{"formula": "tetragonal Nb₅Mo₄", "sg": "I4/mmm", "xc": "r²SCAN", "L*": 81, "a* (CIELAB colour)": 1, "CIE b*": -2, "C*": 2}
{"formula": "hexagonal U₂Co₃Ge", "sg": "P6₃/mmc", "xc": "r²SCAN", "L*": 82, "a* (CIELAB colour)": 1, "CIE b*": 3, "C*": 3}
{"formula": "tetragonal ZnSnSb₂", "sg": "P4̄m2", "xc": "r²SCAN+rVV10", "L*": 69, "a* (CIELAB colour)": 2, "CIE b*": -6, "C*": 6}
{"formula": "orthorhombic Au₂GaSn", "sg": "Pmmn", "xc": "r²SCAN", "L*": 91, "a* (CIELAB colour)": -1, "CIE b*": 3, "C*": 3}
{"formula": "monoclinic TiSnS₄", "sg": "C2/m", "xc": "r²SCAN+rVV10", "L*": 65, "a* (CIELAB colour)": 0.00, "CIE b*": 11, "C*": 11}
{"formula": "hexagonal La₃Rh₂PdIn₃", "sg": "P6̄2m", "xc": "r²SCAN", "L*": 77, "a* (CIELAB colour)": 1, "CIE b*": 1, "C*": 2}
{"formula": "CaPd4ZnGa2", "sg": "R-3m", "xc": "r²SCAN", "L*": 81, "a* (CIELAB colour)": 1, "CIE b*": 14, "C*": 14}
{"formula": "hexagonal ThCoGa", "sg": "P6̄2m", "xc": "r²SCAN", "L*": 79, "a* (CIELAB colour)": 2, "CIE b*": -1, "C*": 2}
{"formula": "Ba2Pd4Sb3P", "sg": "P-4m2", "xc": "r²SCAN", "L*": 72, "a* (CIELAB colour)": 7, "CIE b*": 27, "C*": 28}
{"formula": "monoclinic Y₆Sn₂AsTe₃", "sg": "C2/m", "xc": "r²SCAN+rVV10", "L*": 66, "a* (CIELAB colour)": 1, "CIE b*": 2, "C*": 2}
{"formula": "hexagonal CuSe₂", "sg": "P6₃/mmc", "xc": "r²SCAN", "L*": 77, "a* (CIELAB colour)": -5, "CIE b*": 29, "C*": 30}
{"formula": "rhombohedral Co₂AuSn₄", "sg": "R3̄m", "xc": "r²SCAN", "L*": 78, "a* (CIELAB colour)": 0.00, "CIE b*": -1, "C*": 1}
{"formula": "tetragonal Sr₂Sc₂Si₂O", "sg": "I4/mmm", "xc": "r²SCAN", "L*": 68, "a* (CIELAB colour)": 0.00, "CIE b*": -6, "C*": 6}
{"formula": "orthorhombic ScWMo₂", "sg": "Imm2", "xc": "r²SCAN", "L*": 82, "a* (CIELAB colour)": 1, "CIE b*": 3, "C*": 3}
{"formula": "monoclinic Y₄SnAsTe₂", "sg": "P2/m", "xc": "r²SCAN+rVV10", "L*": 65, "a* (CIELAB colour)": 0.00, "CIE b*": 0.00, "C*": 0.00}
{"formula": "monoclinic Pd₇Zn₃", "sg": "C2/m", "xc": "r²SCAN", "L*": 83, "a* (CIELAB colour)": 0.00, "CIE b*": 3, "C*": 3}